DFT results

According to a photodiode's simulation (drift-diffusion, with HSE06's gap and AMSET on r2SCAN's bands), monoclinic hafnium tungstate in C2/c (wavelength: 193, thickness: 1200, diameter: 40, bias: 3, gap: HSE06, bands: semilocal) has a photodiode bandwidth of 1.95 GHz, a quantum efficiency at 193 nm of 100 %, a bandwidth-efficiency product of 1.95 GHz and a saturation current density of 332.0 A/cm².
At the a photodiode's simulation (drift-diffusion, with HSE06's gap and AMSET on r2SCAN's bands) level, orthorhombic indium monosulfide in Pnnm shows a photodiode bandwidth of 2.30 GHz, a bandwidth-efficiency product of 2.30 GHz, a saturation current density of 152.6 A/cm² and a quantum efficiency at 355 nm of 100 %.
At the a photodiode's simulation (drift-diffusion from r2SCAN and HSE06, with an input set by hand) level, rhombohedral Al3BiIn2Sb4 in R3m (wavelength: 980, thickness: 1000, diameter: 20, bias: 1, gap: HSE06, bands: hse06, electron mobility: 3200, hole mobility: 50) (remark: with an input set by hand) shows a photodiode bandwidth of 9.72 GHz, a quantum efficiency at 980 nm of 86 %, a bandwidth-efficiency product of 8.38 GHz and a saturation current density of 1086.2 A/cm².
According to a photodiode's simulation (drift-diffusion, with HSE06's gap and carriers and r2SCAN+rVV10's spectrum), rhombohedral BiInSe3 in R3m has a photodiode bandwidth of 3.07 GHz, a bandwidth-efficiency product of 2.74 GHz, a saturation current density of 992.0 A/cm² and a quantum efficiency at 980 nm of 89 %.
At the a photodiode's simulation (drift-diffusion from r2SCAN and HSE06, with an input set by hand) level, orthorhombic AsIn3P2 in Imm2 (wavelength: 670, thickness: 2000, diameter: 20, bias: 3, gap: HSE06, bands: semilocal, hole mobility: 500) (remark: with an input set by hand) shows a photodiode bandwidth of 48.53 GHz, a quantum efficiency at 670 nm of 100 %, a bandwidth-efficiency product of 48.53 GHz and a saturation current density of 4050.9 A/cm².
At the a photodiode's simulation (drift-diffusion, with HSE06's gap and AMSET on r2SCAN's bands) level, orthorhombic AlGaN2 in Pmn2_1 (wavelength: 248, thickness: 2000, diameter: 50, bias: 3, gap: HSE06, bands: semilocal) shows a photodiode bandwidth of 23.33 GHz, a quantum efficiency at 248 nm of 100 %, a bandwidth-efficiency product of 23.33 GHz and a saturation current density of 1617.4 A/cm².
According to a photodiode's simulation (drift-diffusion, with HSE06's gap and AMSET on r2SCAN's bands), rhombohedral AsCdGaS in R3m (wavelength: 530, thickness: 600, diameter: 10, bias: 0.5, gap: HSE06, bands: semilocal) has a photodiode bandwidth of 95.09 GHz, a quantum efficiency at 530 nm of 99 %, a bandwidth-efficiency product of 94.28 GHz and a saturation current density of 11535.9 A/cm².
According to a photodiode's simulation (drift-diffusion, with HSE06's gap and carriers and r2SCAN+rVV10's spectrum), orthorhombic SSeTl2 in Fmmm has a photodiode bandwidth of 2.18 GHz, a bandwidth-efficiency product of 1.59 GHz, a saturation current density of 871.3 A/cm² and a quantum efficiency at 850 nm of 73 %.
According to a photodiode's simulation (drift-diffusion, with HSE06's gap and AMSET on r2SCAN's bands), CdSiO3 in C2/c (wavelength: 248, thickness: 2000, diameter: 80, bias: 5, gap: HSE06, bands: semilocal) has a photodiode bandwidth of 0.28 GHz, a quantum efficiency at 248 nm of 80 %, a bandwidth-efficiency product of 0.22 GHz and a saturation current density of 99.9 A/cm².
According to a photodiode's simulation (drift-diffusion, with HSE06's gap and AMSET on r2SCAN's bands), double perovskite Ba2InO6Sb (wavelength: 266, thickness: 1200, diameter: 40, bias: 3, gap: HSE06, bands: semilocal) has a photodiode bandwidth of 11.06 GHz, a quantum efficiency at 266 nm of 100 %, a bandwidth-efficiency product of 11.06 GHz and a saturation current density of 1907.3 A/cm².
At the a photodiode's simulation (drift-diffusion from r2SCAN+rVV10 and HSE06, with an input set by hand) level, orthorhombic BaGe2N5P in P2_12_12_1 (wavelength: 248, thickness: 2000, diameter: 50, bias: 3, gap: HSE06, bands: semilocal, shift: 0.44) (remark: with an input set by hand) shows a photodiode bandwidth of 1.18 GHz, a quantum efficiency at 248 nm of 33 %, a bandwidth-efficiency product of 0.39 GHz and a saturation current density of 288.0 A/cm².
At the a photodiode's simulation (drift-diffusion, with HSE06's gap and AMSET on r2SCAN's bands) level, cubic cesium germanium chloride in I-43m (wavelength: 430, thickness: 500, diameter: 20, bias: 1.2, gap: HSE06, bands: semilocal) shows a photodiode bandwidth of 21.22 GHz, a quantum efficiency at 430 nm of 98 %, a bandwidth-efficiency product of 20.89 GHz and a saturation current density of 4084.5 A/cm².
According to a photodiode's simulation (drift-diffusion, with HSE06's gap and AMSET on r2SCAN's bands), Y3ONS2 in C2/m has a photodiode bandwidth of 3.33 GHz, a bandwidth-efficiency product of 3.33 GHz, a saturation current density of 444.3 A/cm² and a quantum efficiency at 266 nm of 100 %.
According to a photodiode's simulation (drift-diffusion, with HSE06's gap and carriers and r2SCAN's spectrum), orthorhombic As2GaKZn in Pnma (wavelength: 850, thickness: 1500, diameter: 30, bias: 3, gap: HSE06, bands: hse06) has a photodiode bandwidth of 8.64 GHz, a quantum efficiency at 850 nm of 98 %, a bandwidth-efficiency product of 8.48 GHz and a saturation current density of 996.8 A/cm².
At the a photodiode's simulation (drift-diffusion, with HSE06's gap and carriers and r2SCAN's spectrum) level, tetragonal AlAs4GaGeHg in I-4 (wavelength: 940, thickness: 600, diameter: 5, bias: 1.2, gap: HSE06, bands: hse06) shows a photodiode bandwidth of 70.09 GHz, a quantum efficiency at 940 nm of 83 %, a bandwidth-efficiency product of 58.50 GHz and a saturation current density of 26119.1 A/cm².
According to a photodiode's simulation (drift-diffusion, with HSE06's gap and AMSET on r2SCAN's bands), orthorhombic AsCdHgI in Pna2_1 (wavelength: 355, thickness: 2000, diameter: 80, bias: 5, gap: HSE06, bands: semilocal) has a photodiode bandwidth of 3.87 GHz, a quantum efficiency at 355 nm of 100 %, a bandwidth-efficiency product of 3.87 GHz and a saturation current density of 229.1 A/cm².
At the a photodiode's simulation (drift-diffusion from r2SCAN and HSE06, with an input set by hand) level, tetragonal As12Ge5SiZn6 in I-4 (wavelength: 630, thickness: 500, diameter: 5, bias: 0, gap: HSE06, bands: semilocal, hole mobility: 600) (remark: with an input set by hand) shows a photodiode bandwidth of 146.99 GHz, a quantum efficiency at 630 nm of 95 %, a bandwidth-efficiency product of 139.22 GHz and a saturation current density of 27251.7 A/cm².
At the a photodiode's simulation (drift-diffusion, with HSE06's gap and AMSET on r2SCAN's bands) level, ullmannite-type IrSSb (wavelength: 405, thickness: 500, diameter: 20, bias: 1.2, gap: HSE06, bands: semilocal) shows a photodiode bandwidth of 23.42 GHz, a quantum efficiency at 405 nm of 100 %, a bandwidth-efficiency product of 23.42 GHz and a saturation current density of 5847.5 A/cm².
According to a photodiode's simulation (drift-diffusion, with HSE06's gap and carriers and r2SCAN+rVV10's spectrum), trigonal SeTe4 in P3_121 (wavelength: 1000, thickness: 600, diameter: 5, bias: 1.2, gap: HSE06, bands: hse06) has a photodiode bandwidth of 61.51 GHz, a quantum efficiency at 1000 nm of 100 %, a bandwidth-efficiency product of 61.49 GHz and a saturation current density of 20828.9 A/cm².
At the a photodiode's simulation (drift-diffusion, with HSE06's gap and AMSET on r2SCAN's bands) level, BaGa2O4 in P63 (remark: for evenly absorbed light, since the calculation absorbs none) shows a photodiode bandwidth of 0.30 GHz and a saturation current density of 115.5 A/cm².
At the a photodiode's simulation (drift-diffusion, with HSE06's gap and AMSET on r2SCAN's bands) level, monoclinic Al32O47 in C2 (wavelength: 193, thickness: 2000, diameter: 50, bias: 3, gap: HSE06, bands: semilocal) shows a photodiode bandwidth of 5.80 GHz, a quantum efficiency at 193 nm of 100 %, a bandwidth-efficiency product of 5.80 GHz and a saturation current density of 558.0 A/cm².
At the a photodiode's simulation (drift-diffusion, with HSE06's gap and AMSET on r2SCAN's bands) level, trigonal BiI3MgSe in P3m1 (wavelength: 530, thickness: 500, diameter: 5, bias: 0, gap: HSE06, bands: semilocal) shows a photodiode bandwidth of 1.22 GHz, a quantum efficiency at 530 nm of 100 %, a bandwidth-efficiency product of 1.22 GHz and a saturation current density of 108.4 A/cm².
At the a photodiode's simulation (drift-diffusion, with HSE06's gap and AMSET on r2SCAN's bands) level, pyrite-type CdSe2 (wavelength: 630, thickness: 500, diameter: 5, bias: 0, gap: HSE06, bands: semilocal) shows a photodiode bandwidth of 7.40 GHz, a quantum efficiency at 630 nm of 93 %, a bandwidth-efficiency product of 6.86 GHz and a saturation current density of 1642.5 A/cm².
According to a photodiode's simulation (drift-diffusion, with HSE06's gap and AMSET on r2SCAN's bands), rhombohedral germanium selenide (wavelength: 670, thickness: 2500, diameter: 30, bias: 5, gap: HSE06, bands: semilocal) has a photodiode bandwidth of 5.60 GHz, a quantum efficiency at 670 nm of 100 %, a bandwidth-efficiency product of 5.60 GHz and a saturation current density of 1272.2 A/cm².
According to a photodiode's simulation (drift-diffusion, with HSE06's gap and AMSET on r2SCAN's bands), triclinic Ge2O5Sr in P-1 (wavelength: 193, thickness: 2000, diameter: 80, bias: 5, gap: HSE06, bands: semilocal) has a photodiode bandwidth of 6.01 GHz, a quantum efficiency at 193 nm of 100 %, a bandwidth-efficiency product of 6.01 GHz and a saturation current density of 525.1 A/cm².
At the a photodiode's simulation (drift-diffusion from r2SCAN and HSE06, with an input set by hand) level, tetragonal silicon disulfide in P4_2/mcm (wavelength: 248, thickness: 2000, diameter: 50, bias: 3, gap: HSE06, bands: semilocal, shift: 0.05) (remark: with an input set by hand) shows a photodiode bandwidth of 5.08 GHz, a quantum efficiency at 248 nm of 75 %, a bandwidth-efficiency product of 3.84 GHz and a saturation current density of 546.4 A/cm².
At the a photodiode's simulation (drift-diffusion, with HSE06's gap and AMSET on r2SCAN's bands) level, Sn3O4 in P21/c (remark: for evenly absorbed light, since the calculation absorbs none) shows a photodiode bandwidth of 6.17 GHz and a saturation current density of 1966.6 A/cm².
At the a photodiode's simulation (drift-diffusion, with HSE06's gap and AMSET on r2SCAN's bands) level, Hg4ZnBr10 in R-3m (wavelength: 355, thickness: 2000, diameter: 50, bias: 3, gap: HSE06, bands: semilocal) shows a photodiode bandwidth of 1.55 GHz, a quantum efficiency at 355 nm of 100 %, a bandwidth-efficiency product of 1.55 GHz and a saturation current density of 127.2 A/cm².
At the a photodiode's simulation (drift-diffusion, with HSE06's gap and AMSET on r2SCAN's bands) level, trigonal CdMg2Te3 in P3m1 (wavelength: 355, thickness: 2000, diameter: 80, bias: 5, gap: HSE06, bands: semilocal) shows a photodiode bandwidth of 9.89 GHz, a quantum efficiency at 355 nm of 100 %, a bandwidth-efficiency product of 9.89 GHz and a saturation current density of 519.1 A/cm².
At the a photodiode's simulation (drift-diffusion, with HSE06's gap and AMSET on r2SCAN's bands) level, rhombohedral Br8CdHg2Zn in R3m (wavelength: 355, thickness: 2000, diameter: 50, bias: 3, gap: HSE06, bands: semilocal) shows a photodiode bandwidth of 0.84 GHz, a quantum efficiency at 355 nm of 99 %, a bandwidth-efficiency product of 0.82 GHz and a saturation current density of 115.0 A/cm².
According to a photodiode's simulation (drift-diffusion, with HSE06's gap and AMSET on r2SCAN's bands), monoclinic GaLaO6SnSr in P2_1 (wavelength: 248, thickness: 2000, diameter: 50, bias: 3, gap: HSE06, bands: semilocal) has a photodiode bandwidth of 4.75 GHz, a quantum efficiency at 248 nm of 100 %, a bandwidth-efficiency product of 4.75 GHz and a saturation current density of 672.8 A/cm².
According to a photodiode's simulation (drift-diffusion, with HSE06's gap and AMSET on r2SCAN's bands), monoclinic zirconium tungstate in C2/c (wavelength: 193, thickness: 1200, diameter: 40, bias: 3, gap: HSE06, bands: semilocal) has a photodiode bandwidth of 2.41 GHz, a quantum efficiency at 193 nm of 100 %, a bandwidth-efficiency product of 2.41 GHz and a saturation current density of 361.9 A/cm².